Simulation summary

According to rev-vdW-DF2, the surface reaction AlCl(ads) → Al(ads) + Cl(ads) on Al/Rh-terminated RhAl(110) (remark: this method puts whole depositions too far uphill) has a reaction energy (each species adsorbed separately) of 0.78 eV.

At the r2SCAN+rVV10//rev-vdW-DF2 level, cyclo[C(CHCH3)CHCHCHCHCH]_ad + O_ad → cyclo[C(CHCH2)CHCHCHCHCH]_ad + OH_ad on the (321) surface of Mo (remark: not checked against measurements) shows a reaction energy (each species adsorbed separately) of 0.25 eV.